According to ωB97M-V/SMD//B3LYP-D4 with no outer waters, the [MoOF(OH)4]²⁻ dianion in the aqueous phase (distorted octahedral geometry, doublet spin state) has a Wiberg bond order from Mo to F of 0.32, a Wiberg bond order from Mo to oxo of 1.76, a lowest Wiberg bond order from Mo to hydroxide of 0.54 and a highest Wiberg bond order from Mo to hydroxide of 0.60.